First-principles data

We ran PBEsol on Cu_Ru at the prismatic ⟨a⟩ edge dislocation in Ru [P6₃/mmc, #194] (b = 1/3⟨11-20⟩, line direction [0001], slip plane (11̄00), one defect per 8.5 Å of dislocation line) and found that its distance between Cu and its closest neighboring atom in the bulk is 2.63 Å and its q_Löwdin(Cu), bulk is 0.60 e.

We ran HSE06-D3(BJ)//r2SCAN+rVV10 on the ligand transfer F* + Al(CH3)3 → CH3* + AlF(CH3)2, which hands CH3 to a top Zr atom (originally bonded to 6 F) on β-ZrF4(100) (1.54 nm² cell) (remark: not checked against measurements) and found that its E_ads of the reactant prior to reaction (more negative = stronger binding) is -1.32 eV, its overall reaction energy, separated reactants to separated products is 0.22 eV, its energy of the adsorbed products relative to the separated reactants, before desorption is -1.60 eV and its E_des of the gaseous product is 1.82 eV.

When the reaction Si(OSiH₃)₃-OH + HO₂⁻ (aq, Si-O cleavage, anion O-O bond kept, SiO₂ cluster model) (extra explicit waters: 3, etchant: 1 M, mechanism: associative) is calculated with ωB97M-V/C-PCM//B3LYP-D4 (remark: this method missed its lab check), the maximum Gibbs energy rise from the reactants or any minimum to a later transition state at 25 °C is 72.1 kJ mol⁻¹ and the lg(k/s⁻¹) per bond from Eyring theory at 25 °C and c(etchant) = 1 mol/L is 0.2.

When scission of SiHCl* into SiCl* and H* on the (100) face of the δ phase of Ni₂Si terminated by Ni (axes b < a < c) is calculated with RPBE//rev-vdW-DF2, the energy barrier for the surface reaction from the adsorbed initial state is 0.21 eV.

We ran PBEsol on ZB AlN containing 8.33% calcium and 8.33% silicon (cation basis) (stress-free, Al₄₀Ca₄Si₄N₄₈ SQS supercell, one configuration) (remark: not checked against measurements) and found that its E − E_wz is 26.8 meV per formula unit.

When dissociative electron attachment to gas-phase InF(OH)₂ producing InF(OH)⁻ and OH is calculated with ωB97M-V//ωB97X-D3(BJ) (remark: not checked against measurements), the thermochemical threshold E_th(0 K) is 0.67 eV.

We ran ωB97M-V//ωB97X-D3(BJ) on the gas-phase dissociative ionization e⁻ + SeH(OEt) → SeH⁺ + OEt + 2 e⁻ (remark: not checked against measurements; a structure keeps a stray imaginary mode) and found that its thermochemical threshold E_th(0 K) is 11.84 eV.

We ran r2SCAN+rVV10 on a slab model of the tetragonal Hf₀.₅Zr₀.₅O₂ (112) surface (P42/nmc, free-standing, 8 cation layers) (Miller indices referred to a 3.6 × 3.6 × 5.2 Å cell, alternating Hf and Zr planes, under -1.5% biaxial strain, clean surfaces) (remark: not checked against measurements) and found that its surface energy γ (mean of both faces, relative to the equally strained crystal) is 1.95 J/m2, its total energy minus that of the strain-free bulk P21/c structure is 652.0 meV per cation, its parent-crystal energy at the film's strain, referenced to the bulk monoclinic P21/c phase at zero strain is 110.3 meV per cation and its absolute difference in E_vac between the top and bottom surfaces is 0.06 eV.